## zinc-blende AlP in F-43m, Br on P's site
HSE06 hybrid DFT results
distance from the Br atom to its nearest neighbour, Al (charge 0): 2.62 Å
displacement of the Br atom from the lattice site (charge 0): 0.03 Å

## ordered Ga0.25Al0.75P in P-43m, cubic, Br_{P} center, atomically ordered alloy
DD-RSH-CAM results
remark: this charge state isn't settled
distance from the Br atom to its nearest neighbour, Al (charge +2): 2.64 Å
displacement of the Br atom from the lattice site (charge +2): 0.04 Å
distance from the Br atom to its nearest neighbour, Al (charge +1): 2.62 Å
displacement of the Br atom from the lattice site (charge +1): 0.06 Å
distance from the Br atom to its nearest neighbour, Al (charge 0): 2.57 Å
displacement of the Br atom from the lattice site (charge 0): 0.03 Å